Computed values

When gaseous SbMe2(SiH3) is calculated with PBE0-D3(BJ), the d_Sb-C (central atom-ligand bond) is 2.165 Å, the d_Sb-Si (central atom-ligand bond) is 2.570 Å, the IAO partial charge of the central Sb atom is 0.49 e and the atoms-in-molecules (AIM) charge of the central Sb atom is 0.69 e.
When gaseous SbMe2(NCO) (name: (isocyanato)dimethylantimony) is calculated with ωB97X-D3(BJ), the center-to-ligand Sb-C separation is 2.132 Å, the distance between the antimony and nitrogen atoms is 2.043 Å, the bond angle ∠(C–Sb–C) is 94 ° and the C-Sb-N bond angle is 94 °.
We ran ωB97X-D3(BJ) on gaseous SbMe2 (name: dimethylantimony) and found that its center-to-ligand Sb-C separation is 2.149 Å and its bond angle ∠(C–Sb–C) is 93 °.
When gaseous SbMe2(SiMe3) is calculated with PBE0-D3(BJ), the d_Sb-C (central atom-ligand bond) is 2.168 Å, the d_Sb-Si (central atom-ligand bond) is 2.582 Å, the IAO partial charge of the central Sb atom is 0.42 e and the atoms-in-molecules (AIM) charge of the central Sb atom is 0.59 e.